At the r2SCAN on HSE06 geometries level, the point defect Ga_Mg in MgO (magnesium oxide) [Fm-3m] (charge 0, spin 1/2, about Oh symmetry, nucleus: Mg with 6 O at 2.10 to 2.11 Å, 5.16 Å from the atom with the most spin, mean of 24 alike) (remark: this charge is never the stable one; the isotropic part lacks core polarization) shows a ²⁵Mg isotropic hyperfine coupling constant of -0.63 MHz and an anisotropic ²⁵Mg hyperfine coupling constant b (A∥ = a + 2b) of -0.03 MHz.